DFT results

We ran HSE on Ge_{In} in chalcopyrite silver indium sulfide [I-42d] (on 1 of 8 sublattice sites) and found that its calculated largest gap near EF is 1.085 eV and its calculated HOMO-LUMO gap is 0.000 eV. Measurements on undoped AgInS2 (chalcopyrite, I-42d) find a band gap of 1.87 eV (direct).